First-principles data

crystal; case; functional; remark; net spin on all the Ga atoms [electrons]; net spin on all the Ge atoms [electrons]; net spin on all the O atoms [electrons]
tetragonal GeO₂; Va_O-Ga_Ge pair, charge 0, spin 1/2, about Cs symmetry; DD-PBE0 on HSE06 geometries; this charge is never the stable one; 0.08; 0.49; 0.43